Computed values

With r2SCAN, we obtain for a Zn atom (bonded to 4 O; to 5 O without the defect; 2.57 Å from the defect) at an O vacancy holding two H (charge 0; as two H on metals; the missing O was bonded to 1 In, 1 Ga and 2 Zn; nearest metals Ga at 1.8 Å, Zn at 2.1 Å, In at 2.4 Å, Zn at 2.6 Å and Ga at 3.3 Å) in amorphous In-Ga-Zn oxide (In:Ga:Zn = 1:1:4) (remark: such values missed their lab check; a learned potential made the glass) a quadrupole coupling C_Q of ⁶⁷Zn of 20.4 MHz and a field-gradient asymmetry η of 0.21.
Calculations on polar orthorhombic (Pca21) HfO2 with Si on 3.12% of the cation sites and Ce on 3.12% of the cation sites (stress-free, one quasi-random Hf30SiCeO64 cell) with r2SCAN+rVV10 (remark: not checked against measurements) yield a mean optical permittivity of 4.77.